First-principles data

| Crystal | Space group | Case | Functional | Remark | CBM effective mass [m₀] | lab value |
|---|---|---|---|---|---|---|
| monoclinic C4H4N8 | P21/c, monoclinic | at 2 GPa | PBEsol+D3(BJ) | - | 1.47 | - |
| Bi4Se7S | Cm | -0.8% uniaxial strain along [010] | r2SCAN+D3(BJ) | - | 0.24 | - |
| triclinic CuV2O6 | P-1, triclinic | -1% uniaxial strain along [001] | DFT (PBEsol) | doubtful | 3.08 | - |
| triclinic Cu2ZnTiS2Se2 | P1, triclinic | - | HLE16 | - | 1.17 | - |
| tetragonal LiAgIn2Se4 | I-4, tetragonal | +2% biaxial strain in the (100) plane, other dimensions held | AM05 | - | 0.13 | - |
| Cs2InSb | P21/m | +1% uniaxial strain along [010] | DFT (PBEsol) | doubtful: the gap is so narrow that the bands may be inverted | 0.56 | - |
| orthorhombic SO2Cl2 | Fdd2, orthorhombic | at 4 GPa | HLE17 | doubtful | 1.79 | - |
| HfZr2SiC4 | P3m1 | at 2.5 GPa | DFT (PBEsol) | - | 0.50 | - |
| orthorhombic C2H4S2 | Pna21, orthorhombic | +1.5% shear strain between [010] and [100] | DFT-LDA | doubtful: the cell may not be fully relaxed | 2.36 | - |
| CdI2-type HfSe2 | - | - | DFT-LDA | - | 0.42 | - |
| rhombohedral KNCO | R3m, rhombohedral | - | r2SCAN meta-GGA | - | 0.66 | - |
| monoclinic AgSbS16F6 | C2/c, monoclinic | at 2 GPa | DFT-LDA | - | 3.42 | - |
| Hf2SnGeO8 | Pmmm | - | r2SCAN meta-GGA | - | 0.39 | - |
| triclinic MnC18N5H16O4 | P-1, triclinic | - | r2SCAN meta-GGA | doubtful | 5.32 | - |
| cubic Sr2HfSnO6 | Fm-3m, cubic | at 10 GPa | TASK | - | 0.41 | - |
| tetragonal K2SeCl2Br4 | I4/m, tetragonal | - | WC | - | 0.55 | - |
| rhombohedral MgZn4Se2Te3 | R3m, rhombohedral | - | DFT-LDA | - | 0.09 | - |
| triclinic C26H8Br2F14N2O4 | P-1, triclinic | at 2 GPa | r2SCAN+rVV10 | - | 2.14 | - |
| tetragonal Cu2InGaS4 | I-42m, tetragonal | - | HSE06 hybrid DFT | - | 0.17 | - |
| rhombohedral Pb5SnZnSe7 | R3m, rhombohedral | - | r2SCAN meta-GGA | - | 0.25 | - |
| rhombohedral CsNaTlBi | R3m, rhombohedral | - | HSEsol | - | 0.32 | - |
| orthorhombic YSc3In2N6 | Amm2, orthorhombic | -3.6% biaxial strain in the (001) plane | r2SCAN meta-GGA | doubtful | 0.36 | - |
| monoclinic H6InGaN2F6 | Cm, monoclinic | -1% biaxial strain in the (001) plane | r2SCAN meta-GGA | - | 0.55 | - |
| monoclinic C10H10Br6IN2P | C2/m, monoclinic | - | DFT-LDA | - | 0.71 | - |
| CClN | Imm2 | - | r2SCAN+D3(BJ) | - | 1.11 | - |
| orthorhombic ZnAlNO | Pmc21, orthorhombic | - | LDA+U+SOC | - | 0.27 | - |
| monoclinic Ag2VPO6 | C2/m, monoclinic | +2% biaxial strain in the (100) plane, other dimensions held | HLE17 | doubtful | 5.48 | - |
| A-La2O3 | - | +1.5% shear strain between [1-100] and [0001] | r2SCAN meta-GGA | doubtful | 1.34 | - |
| monoclinic SiO2 | P21, monoclinic | - | r2SCAN+D3(BJ) | - | 0.54 | SiO2 (amorphous): electron mass 0.5 m_e (film, tunnelling effective mass, thermally grown thin oxide, Fowler-Nordheim tunnelling) |
| orthorhombic SO2 | Aea2, orthorhombic | - | HSE06+D3 | - | 2.78 | - |
| tetragonal Zn2SeO | P-4m2, tetragonal | - | r2SCAN+D3(BJ) | - | 0.13 | - |
| Ba5SnS6 | C2/m | - | AM05 | doubtful | 0.43 | - |